Simulation summary

We ran LAK on r²SCAN geometries on an O atom (bonded to 4 Zn at 1.97 to 2.00 Å) in amorphous multicomponent oxide with In, Ga and Zn cations in a mole ratio of 1:3:6 (pristine, quenched model 7) (remark: such values missed their lab check; a learned potential made the glass) and found that its ¹⁷O NMR quadrupolar coupling parameter C_Q is 1.62 MHz. We ran HISS on an O vacancy near the interface of HfO2/SiO2 on Si(110) (0.2 Å into the amorphous SiO2 from interface 1, the upper (110) face of Si against SiO2, at a site bonded to 2 Si, Fermi level at the VBM of Si, against O2 molecules) (remark: one site in one model; not checked against measurements) and found that its defect formation energy E_f for q = +1 is 6.98 eV, its defect formation energy E_f for q = 0 is 4.60 eV and its defect formation energy E_f for q = -1 is 7.99 eV. When TiBr4 adsorbate on Si(111) with a complete Si–H termination layer (adsorbed as the whole molecule, 0.87 per square nanometre) is calculated with r²SCAN+rVV10 (remark: not checked against measurements), the binding energy to the surface (negative if bound) is -0.35 eV. When an In atom (bonded to 6 O at 2.10 to 2.48 Å) in amorphous multicomponent oxide with In, Ga and Zn cations in a mole ratio of 2:1:1 (pristine, quenched model 8) is calculated with r²SCAN with semicore states (remark: such values missed their lab check, which had only other elements; a learned potential made the glass), the C_Q(¹¹⁵In) is 109 MHz. We ran DFT-r2SCAN on Mn substituting for Ni at the coincidence interface of NiAl(110) with Ru(0001) (substituting for Ni 1.3 Å from the interface plane, one solute atom per 0.93 nm², matched at 8:15 surface cells, rotated by 30°, Ru strained by -0.2% and -2.2%) (remark: not checked against measurements; an idealized interface, with no sites tried inside the Ru) and found that its E_seg relative to a substitutional site in bulk NiAl (negative if bound) is -0.73 eV. We ran r²SCAN+rVV10//rev-vdW-DF2 on the reaction Ru(PhEt)(chd)* + O* → Ru(cyclo[CH2CHCHCHCHCH])(PhEt)* + OH* on Ru(10-11) (PhEt: ethylbenzene, chd: 1,3-cyclohexadiene) (remark: the same calculation in rev-vdW-DF2 missed its lab check; an adsorbed state has a lower form, perhaps behind a barrier; a lower path, on which other bonds change too, may exist) and found that its ETS − EIS, with the reactants adsorbed separately as the initial state is 2.17 eV. When an ordered monolayer of the carboxylic acid C3H6O2 (R-COOH → RCOO* + H*, R = ethyl, H* on a surface anion) on bare rutile SnO2(110) (4.66 molecules per nm², 2 per cell) is calculated with rev-vdW-DF2 (remark: this kind of calculation missed its lab check; sensitive to the slab's thickness; such changes were mostly too negative; not every molecule is bonded to the surface; protons moved, so the layer isn't quite the equation's product), the ΔWF upon coating (vacuum-level offset, band bending not included) is -2.43 eV. When the V_W–N complex in WSi2 (tungsten disilicide) (I4/mmm) (N coordinated by 4 Si) is calculated with DFT-r2SCAN (remark: not checked against measurements), the interstitial N–vacancy binding energy without zero-point correction (positive = attractive) is 2.67 eV and the ZPE-corrected binding energy of interstitial nitrogen to the vacancy (positive for attraction) is 2.69 eV. When the aqueous cleavage of the Ge-Si bond of GeH(OH)2-SiH3 (a cluster model of SiGe) by NH2O⁻ (3 further explicit waters, etchant at 1 mol/L, associative path) is calculated with ωB97M-V/SMD//B3LYP-D4 (remark: this method missed its lab check; the change with temperature is unreliable; ωB97M-V's barriers for Ge and SiGe are far above those from measured etch rates), the Gibbs free energy of activation ΔG‡ at 80 °C for the greatest climb from the reactants or any previously reached minimum is 94.7 kJ mol⁻¹ and the log10 of the pseudo-first-order Eyring rate constant per bond in s⁻¹ at 80 °C and 1 mol/L etchant is -1.1. We ran HSE06 on r²SCAN geometries on an O atom (neighbours In at 2.03 Å (which has 4 O), In at 2.11 Å (5 O), In at 2.13 Å (6 O); 3.08 Å from the defect) at an O vacancy (charge +2; the missing O was bonded to 2 In and 1 Ga; nearest metals Ga at 2.0 Å, In at 2.5 Å, In at 3.0 Å, In at 3.2 Å and Ga at 3.4 Å) in a-InGaO (In:Ga = 3:1) (remark: such values missed their lab check; a learned potential made the glass; includes a lasting rearrangement of the glass; the sign means little, as η is near 1) and found that its ¹⁷O NMR quadrupolar coupling parameter C_Q is 3.59 MHz and its quadrupole asymmetry parameter η is 0.91. When Ir(CF3C(O)CC(CF3)O)(CO)2* → Ir(CO)2* + CF3C(O)CC(CF3)O* on Ir(100) is calculated with harmonic transition-state theory on RPBE//rev-vdW-DF2, the base-10 logarithm of the forward reaction rate constant in s⁻¹ at 200 °C is 11.5, the base-10 logarithm of the forward reaction rate constant in s⁻¹ at 300 °C is 11.8, the base-10 logarithm of the forward reaction rate constant in s⁻¹ at 400 °C is 11.9 and the log10(k_rev/s⁻¹) at 300 °C, per site at unit coverages is 5.5. We ran ωB97X-D3(BJ) on the transition state of the gas-phase oxidative addition Ir(hfac)(CO) + N2H4 → Ir(hfac)(NH2)2(CO) (singlet path; hfac: hexafluoroacetylacetonate) (remark: spin-contaminated) and found that its abs(ν_imag) is 1250 cm⁻¹, its Hirshfeld charge of the first reactant fragment is -0.14 e and its magnitude of the summed atomic spin populations of the first reactant is 0.41. We ran ωB97X-D3(BJ) on gaseous Nb(SiMe3)Cl4⁻ (doublet, anion of: tetrachloro(trimethylsilyl)niobium) and found that its zero-point energy is 3.172 eV. We ran optB88-vdW on rev-vdW-DF2 geometries on an ordered monolayer of the phosphonic acid C11H23O3P (R-PO(OH)2 → RPO3H* + ½ H2, R = undec-10-enyl) on pristine (111) facet of Al (4.84 molecules/nm², 1 per cell) (remark: this kind of calculation missed its lab check; such changes were mostly too negative; noisy by about 0.05 eV; a thicker slab binds a little more weakly) and found that its ΔΦ is -1.70 eV. When an O atom (bonded to 1 In, 1 Ga and 2 Zn; 2.56 Å from the defect) at an O vacancy holding one H (charge -1; as H on metal; the missing O was bonded to 2 In and 2 Zn; nearest metals Zn at 1.9 Å, In at 2.2 Å, In at 2.3 Å, Zn at 2.3 Å and Zn at 3.0 Å) in amorphous multicomponent oxide with In, Ga and Zn cations in a mole ratio of 3:1:1 is calculated with DFT-r2SCAN (remark: not checked against measurements; a learned potential made the glass; it may ionize in a larger cell; metals trap two of the electrons, and in HSE06 such forms are almost never as stable as charge +1; without the cell's charged background, about 0.2 eV higher per unit of positive charge; with the core hole its sign may differ), the initial-state contribution to the O 1s binding energy shift from the average over O atoms in the defect-free film is 0.62 eV and the defect-induced initial-state shift in the O 1s binding energy of the same atom is 0.27 eV. We ran r²SCAN+rVV10 on the β-Si3N4(0001) surface bearing 6.0 OH and 6.0 NH per nm², with 2.7 HF per nm² adsorbed (surface area of 1.50 nm² per cell) (remark: a rebuilt layer, which a real surface needn't reach; the starting surface has a lower form) and found that its shift of the vacuum level from the unmodified surface, relative to the potential deep in the slab is -1.17 eV.